First-principles data

* protolysis reaction MoF5(g) + HN(CH3)2(g) → Mo(N(CH3)2)F4(g) + HF(g): r²SCAN-D4//ωB97X-D3(BJ) (remark: the same calculation in ωB97M-V missed its lab check on activation energies) enthalpy of activation at 298 K (doublet pathway, from separated reactants) -21.9 kJ/mol
* a-In–Ga–Zn–O with cation ratio In:Ga:Zn = 1:3:6, O atom (bonded to 1 In, 1 Ga and 1 Zn; 3.18 Å from the defect) at an O vacancy holding one H (charge -1; as H on metal; the missing O was bonded to 1 Ga and 3 Zn; nearest metals Zn at 1.5 Å, Ga at 1.7 Å, Zn at 2.0 Å, Zn at 2.3 Å and Ga at 3.4 Å): r2SCAN meta-GGA (remark: not checked against measurements; a learned potential made the glass; metals trap two of the electrons, and in HSE06 such forms are almost never as stable as charge +1; without the cell's charged background, about 0.2 eV higher per unit of positive charge; with the core hole its sign may differ) initial-state O 1s core-level shift (CLS) from the mean O binding energy in the defect-free film -0.71 eV, O 1s binding energy shift in the initial-state approximation, relative to the same atom without the defect -0.39 eV
* acac loss from adsorbed Ru(acac)2(CO)2, giving Ru(acac)(CO)2* and acac*, over Ru(0001) at a precoverage of 5.0 H atoms per nm², 1.59 nm² cell, acac: acetylacetonate: rev-vdW-DF2 (remark: this method missed its lab check on clean surfaces' barriers; the search may have missed a lower arrangement of the layer; DFT didn't follow the whole path) E_a from the adsorbed reactant 0.67 eV, saddle-point energy with respect to the gaseous reactant -2.01 eV
* Al2SiO5 on GaN(0001), added Cl atom (bonded to 1 Ga at 2.19 Å and 1 Al at 2.58 Å with an angle of 138°; 0.9 Å into the amorphous Al2SiO5 from the interface at the Ga face (0001) of GaN) at a Ga dangling bond (backed by three N) with added Cl (charge 0; 0.1 Å into the GaN from the interface at the Ga face (0001) of GaN) in a stack: HSE06 hybrid DFT (remark: one small model of the interface; includes a wider rearrangement of the stack) Cl IAO charge (ground state) -0.17 e